{"formula": "monoclinic SiGe", "sg": "Cm", "xc": "PBE", "shortest interatomic distance involving Si [Å]": 2.369}